DFT results

Within transition-state theory on r2SCAN+rVV10, the reaction Hf(MeCp)2Me(OMe) → C14H19HfO* + H* (by C-H scission; Hf(MeCp)2Me(OMe) = methoxo(methyl)bis(methylcyclopentadienyl)hafnium) at a full inhibitor layer of acetic acid (bound by AcOH → C2H3O2* + ½ H2; 7.6 per nm²), less one molecule per cell, on bare Ru(0001) (1.57 nm² cell, gas at 10 Pa) (remark: not checked against measurements; a product has no bond to the surface, and might desorb; assumes that the H is carried off; with estimated vibrations) is found to have a log10 of the net rate per site in s⁻¹, ignoring competing reactions (150 °C) of -18.1, a log10 of the net rate per site in s⁻¹, ignoring competing reactions (250 °C) of -15.5 and a log10 of the net rate per site in s⁻¹, ignoring competing reactions (350 °C) of -13.7.

Within transition-state theory on optB88-vdW//r2SCAN+rVV10, the reaction [C2H3O2]* + MoF6 → F* + [C2H3O2]MoF5* at a full inhibitor layer of acetic acid (bound by AcOH → C2H3O2* + ½ H2; 7.4 per nm²) on clean W(110) (1.48 nm² cell, gas at 10 Pa) (remark: not checked against measurements; each molecule is taken to wait as the bound ion; the adsorbed precursor is ionized, so this holds only at about one per cell; with estimated vibrations) is found to have a log10 of the net rate per site in s⁻¹, ignoring competing reactions (250 °C) of -21.2, a log10 of the net rate per site in s⁻¹, ignoring competing reactions (400 °C) of -14.1 and a log10 of the net rate per site in s⁻¹, ignoring competing reactions (550 °C) of -11.2.

The reaction SiMe3(NMe2) → C5H14NSi* + H* (by C-H scission; SiMe3(NMe2) = (dimethylamino)trimethylsilane) on Co(0001) at full monolayer H* coverage on fcc sites (0.84 nm² cell, gas at 10 Pa) was studied in transition-state theory on optB88-vdW//r2SCAN+rVV10 (remark: r2SCAN+rVV10 missed its lab check on sticking probabilities; another reaction may be faster; assumes that the H is carried off; its electronic state is in doubt), where its log10 of the net rate per site in s⁻¹, ignoring competing reactions (150 °C) equals -14.3, its log10 of the net rate per site in s⁻¹, ignoring competing reactions (250 °C) equals -11.5, its log10 of the net rate per site in s⁻¹, ignoring competing reactions (350 °C) equals -9.7 and its log10 of the net rate per site in s⁻¹, ignoring competing reactions (450 °C) equals -8.3.

The reaction [C2H3O2]* + Ru(tmm)(CO)3 → [C2H3O2]Ru(tmm)(CO)2* + CO (Ru(tmm)(CO)3 = tricarbonyl(trimethylenemethane)ruthenium) at a full inhibitor layer of acetic acid (bound by AcOH + OH* → C2H3O2* + H2O; 5.6 per nm²) on Cu2O(100) slab with 5.6 bridge-bonded OH per nm² (native Cu oxide model) (1.43 nm² cell, gas at 10 Pa) was studied in transition-state theory on HSE06-D3(BJ)//r2SCAN+rVV10 (remark: not checked against measurements; an unconfirmed saddle; the separated products may be too high; with estimated vibrations), where its log10 of the net rate per site in s⁻¹, ignoring competing reactions (150 °C) equals -17.2, its log10 of the net rate per site in s⁻¹, ignoring competing reactions (250 °C) equals -14.2 and its log10 of the net rate per site in s⁻¹, ignoring competing reactions (350 °C) equals -12.1.

Within transition-state theory on HSE06-D3(BJ)//r2SCAN+rVV10, the reaction MoO2Cl* + H2 → MoHOCl(OH)* on AlN(0001) with 0.75 ML NH2 and 0.25 ML NH3 on the surface Al atoms, after the reaction N-H* + MoO2Cl2 → N-MoO2Cl* + HCl (1.00 nm² cell, gas at 10 Pa) (remark: not checked against measurements; the polar slab has an unscreened field; the precursor's own reaction is doubtful; the product can fall back, so it assumes a further step that takes 1 s; the reference surface relaxed to a lower form; with estimated vibrations) is found to have a log10 of the net rate per site in s⁻¹, ignoring competing reactions (150 °C) of -20.8, a log10 of the net rate per site in s⁻¹, ignoring competing reactions (250 °C) of -19.2, a log10 of the net rate per site in s⁻¹, ignoring competing reactions (350 °C) of -18.1 and a log10 of the net rate per site in s⁻¹, ignoring competing reactions (450 °C) of -17.4.

The reaction O-H* + MoO2Cl2 → O-MoO2Cl* + HCl at a full inhibitor layer of acetylacetone (enol) (bound by Hacac + OH* → C5H7O2* + H2O; 3.6 per nm²), less one molecule per cell, on amorphous Al2O3 with 7.2 OH per nm² (1.11 nm² cell, gas at 10 Pa) was studied in transition-state theory on optB88-vdW//r2SCAN+rVV10 (remark: not checked against measurements; from a constrained structure, not a true saddle; one patch of a glass that a learned potential made; the slab has a lower form; the top may be a constrained point on the way into the layer; with estimated vibrations), where its log10 of the net rate per site in s⁻¹, ignoring competing reactions (250 °C) equals 0.4, its log10 of the net rate per site in s⁻¹, ignoring competing reactions (400 °C) equals 0.3 and its log10 of the net rate per site in s⁻¹, ignoring competing reactions (550 °C) equals 0.2.

The reaction O-H* + HfCl4 → O-HfCl3* + HCl at a full inhibitor layer of (dimethylamino)trimethylsilane (bound by SiMe3(NMe2) + H* → SiC3H9* + C2H7N; 3.4 per nm²), less one molecule per cell, on amorphous TiO2 film surface with an areal OH density of 4.1/nm² (1.46 nm² cell, gas at 10 Pa) was studied in transition-state theory on ωB97M-V//r2SCAN+rVV10 (remark: not checked against measurements; one patch of a glass that a learned potential made; with estimated vibrations), where its log10 of the net rate per site in s⁻¹, ignoring competing reactions (150 °C) equals 0.2, its log10 of the net rate per site in s⁻¹, ignoring competing reactions (250 °C) equals 2.7 and its log10 of the net rate per site in s⁻¹, ignoring competing reactions (350 °C) equals 3.9.

The reaction Ru(dmbd)(CO)3 → Ru(dmbd)(CO)2* + CO (Ru(dmbd)(CO)3 = tricarbonyl(2,3-dimethylbutadiene)ruthenium) at a full inhibitor layer of butanal (bound by butanal → C4H8O*; 0.9 per nm²) on amorphous Si3N4, surface groups: 4.3 NH2/nm² + 4.3 NH/nm² (1.16 nm² cell, gas at 10 Pa) was studied in transition-state theory on optB88-vdW//r2SCAN+rVV10 (remark: not checked against measurements; a spectator ligand has slipped on or left its metal; from a constrained structure, not a true saddle; its edge-sharing tetrahedra may be unusually reactive; one patch of a glass that a learned potential made; the constraint may raise the top; the slab has a lower form; the true top may be higher; with estimated vibrations), where its log10 of the net rate per site in s⁻¹, ignoring competing reactions (150 °C) equals -12.5, its log10 of the net rate per site in s⁻¹, ignoring competing reactions (250 °C) equals -10.1 and its log10 of the net rate per site in s⁻¹, ignoring competing reactions (350 °C) equals -8.4.

Within transition-state theory on rev-vdW-DF2//r2SCAN+rVV10, the reaction AcOH → OAc* + H* (by O-H scission; AcOH = acetic acid) on amorphous WO3 with 4.1 OH per nm² (a model of tungsten's native oxide) (1.46 nm² cell, gas at 10 Pa) (remark: this method missed its lab check on sticking probabilities; a higher saddle may lie on the way; an unconfirmed saddle; one patch of a glass that a learned potential made; the product can fall back, so it assumes a further step that takes 1 s; with estimated vibrations) is found to have a log10 of the net rate per site in s⁻¹, ignoring competing reactions (150 °C) of -4.9, a log10 of the net rate per site in s⁻¹, ignoring competing reactions (250 °C) of -6.4, a log10 of the net rate per site in s⁻¹, ignoring competing reactions (350 °C) of -7.4 and a log10 of the net rate per site in s⁻¹, ignoring competing reactions (450 °C) of -8.1.

Within transition-state theory on rev-vdW-DF2//r2SCAN+rVV10, the reaction HfI4 → HfI3* + I* at a full inhibitor layer of acetic acid (bound by AcOH → C2H3O2* + ½ H2; 6.7 per nm²) on bare Cu(111) (1.48 nm² cell, gas at 10 Pa) (remark: not checked against measurements; a higher saddle may lie on the way; from a constrained structure, not a true saddle; the inhibitors move aside, over an unknown barrier; the top may be a constrained point on the way into the layer; with estimated vibrations) is found to have a log10 of the net rate per site in s⁻¹, ignoring competing reactions (150 °C) of -8.1, a log10 of the net rate per site in s⁻¹, ignoring competing reactions (250 °C) of -6.9 and a log10 of the net rate per site in s⁻¹, ignoring competing reactions (350 °C) of -6.1.

Within transition-state theory on optB88-vdW//r2SCAN+rVV10, the reaction WCl5 → WCl4* + Cl* at a full inhibitor layer of aniline (bound by aniline → C6H6N* + ½ H2; 4.5 per nm²), less one molecule per cell, on bare TiN(100) (1.78 nm² cell, gas at 10 Pa) (remark: not checked against measurements; from a constrained structure, not a true saddle; the adsorbed precursor is ionized, so this holds only at about one per cell; with estimated vibrations) is found to have a log10 of the net rate per site in s⁻¹, ignoring competing reactions (250 °C) of 4.1, a log10 of the net rate per site in s⁻¹, ignoring competing reactions (400 °C) of 4.0 and a log10 of the net rate per site in s⁻¹, ignoring competing reactions (550 °C) of 4.0.

Within transition-state theory on HSE06-D3(BJ)//r2SCAN+rVV10, the reaction HfCl4 → HfCl3* + Cl* at a full inhibitor layer of 3-hexyne (bound by hexyne + H* → C6H11*; 2.5 per nm²) on amorphous HfO2 film surface with an areal OH density of 6.7/nm² (1.19 nm² cell, gas at 10 Pa) (remark: not checked against measurements; a lower path may exist; from a constrained structure, not a true saddle; includes a rearrangement of the surface; one patch of a glass that a learned potential made; the product can fall back, so it assumes a further step that takes 1 s; the top may be a constrained point on the way into the layer; with estimated vibrations) is found to have a log10 of the net rate per site in s⁻¹, ignoring competing reactions (150 °C) of -5.9, a log10 of the net rate per site in s⁻¹, ignoring competing reactions (250 °C) of -3.3 and a log10 of the net rate per site in s⁻¹, ignoring competing reactions (350 °C) of -3.5.

The reaction [C4H7O]* + HfCl4 → Cl* + [C4H7O]HfCl3* at a full inhibitor layer of butanal (bound by butanal → C4H7O* + ½ H2; 5.9 per nm²) on clean Mo(110) (1.54 nm² cell, gas at 10 Pa) was studied in transition-state theory on r2SCAN+rVV10 (remark: not checked against measurements; a higher saddle may lie on the way; an unconfirmed saddle; the product can fall back, so it assumes a further step that takes 1 s; with estimated vibrations), where its log10 of the net rate per site in s⁻¹, ignoring competing reactions (150 °C) equals -16.9, its log10 of the net rate per site in s⁻¹, ignoring competing reactions (250 °C) equals -16.0 and its log10 of the net rate per site in s⁻¹, ignoring competing reactions (350 °C) equals -15.6.

The reaction O-[C4H12NSi]* + Zr(NMe2)4 → O-Zr(NMe2)3* + [C4H12NSi]NMe2 (Zr(NMe2)4 = tetrakis(dimethylamido)zirconium) at a full inhibitor layer of bis(dimethylamino)dimethylsilane (bound by SiMe2(NMe2)2 + H* → SiC4H12N* + C2H7N; 2.1 per nm²), less one molecule per cell, on amorphous SiO2 film surface with an areal OH density of 4.1/nm² (1.45 nm² cell, gas at 10 Pa) was studied in transition-state theory on rev-vdW-DF2//r2SCAN+rVV10 (remark: not checked against measurements; one patch of a glass that a learned potential made; the reference layer relaxed to a lower form; the slab has a lower form; with estimated vibrations), where its log10 of the net rate per site in s⁻¹, ignoring competing reactions (150 °C) equals -15.8, its log10 of the net rate per site in s⁻¹, ignoring competing reactions (250 °C) equals -13.8 and its log10 of the net rate per site in s⁻¹, ignoring competing reactions (350 °C) equals -12.4.

Within transition-state theory on rev-vdW-DF2//r2SCAN+rVV10, the reaction O-H* + HfCp2Cl2 → O-Hf(C5H5)2Cl* + HCl (HfCp2Cl2 = dichlorobis(cyclopentadienyl)hafnium) on amorphous Ta2O5 film surface with an areal OH density of 4.7/nm² (1.27 nm² cell, gas at 10 Pa) (remark: this method missed its lab check on sticking probabilities; one patch of a glass that a learned potential made; the slab has a lower form; with estimated vibrations) is found to have a log10 of the net rate per site in s⁻¹, ignoring competing reactions (150 °C) of 3.9, a log10 of the net rate per site in s⁻¹, ignoring competing reactions (250 °C) of 3.1, a log10 of the net rate per site in s⁻¹, ignoring competing reactions (350 °C) of 2.2 and a log10 of the net rate per site in s⁻¹, ignoring competing reactions (450 °C) of 1.5.

Within transition-state theory on rev-vdW-DF2//r2SCAN+rVV10, the reaction Si-H* + RuCpEt(CO)2 → Si-Ru(C5H5)(CO)2* + C2H6 (RuCpEt(CO)2 = dicarbonyl(cyclopentadienyl)(ethyl)ruthenium) on Si(100)-(2×1) with H-Si-Si-H surface dimers (one H per dimer atom) (1.18 nm² cell, gas at 10 Pa) (remark: this method missed its lab check on sticking probabilities; a lower path may exist; with estimated vibrations) is found to have a log10 of the net rate per site in s⁻¹, ignoring competing reactions (150 °C) of -18.0, a log10 of the net rate per site in s⁻¹, ignoring competing reactions (250 °C) of -14.6, a log10 of the net rate per site in s⁻¹, ignoring competing reactions (350 °C) of -12.3 and a log10 of the net rate per site in s⁻¹, ignoring competing reactions (450 °C) of -10.5.

The reaction O-H* + MoO2Cl2 → O-MoO2Cl* + HCl at a full inhibitor layer of ethanol (bound by EtOH + OH* → C2H5O* + H2O; 4.5 per nm²), less one molecule per cell, on hydroxylated (-111) surface of monoclinic ZrO2, with 4.5 bridging OH groups per nm² (1.33 nm² cell, gas at 10 Pa) was studied in transition-state theory on optB88-vdW//r2SCAN+rVV10 (remark: not checked against measurements; a higher saddle may lie on the way; an unconfirmed saddle; the separated products may be too high; with estimated vibrations), where its log10 of the net rate per site in s⁻¹, ignoring competing reactions (250 °C) equals 4.2, its log10 of the net rate per site in s⁻¹, ignoring competing reactions (400 °C) equals 4.2 and its log10 of the net rate per site in s⁻¹, ignoring competing reactions (550 °C) equals 4.1.